| compound | space group | method | alloy formation enthalpy from the R-3m parent compounds Sb2SeTe2 and Bi2SeTe2 [meV/atom] |
|---|---|---|---|
| monoclinic Bi3SbSe2Te4 | Pm | HSE06+D3 | 1.710 |